Sc2CuAl3 (space group R-3m) / DFT (r2SCAN) / bulk modulus: 101 GPa
NbOI3 (space group C2) / r2SCAN+rVV10 / bulk modulus: 17 GPa